Crystal; Space group; Case; Theory; Total magnetic moment per atom [μ_B/atom]
KTiZr2O6; P4/mmm; -; DFT (PBEsol); 0.10
CuPt2Co; No. 160; -; rSCAN; 0.56
AlMn2As3; No. 187; -; DFT (PBEsol); 0.95
NiK2F4; No. 139; [100], [001] shear strain component = +2.25%; DFT (PBEsol); 0.00